Calculated properties

Within HSE06 on r2SCAN+rVV10 geometries, La–Ga co-doped polar o-phase Hf0.5Zr0.5O2 (Pca2_1) with La on 3.12% and Ga on 3.12% of cation sites, compensated by vacancies on 1.56% of O sites (stress-free, one SQS (Hf15Zr15LaGaO63), homogeneous switching, polar layers become spacers and spacers become polar) (remark: the band's highest image may be no saddle; another path to the same state is lower) is found to have a computed band gap (at the transition state) of 5.00 eV.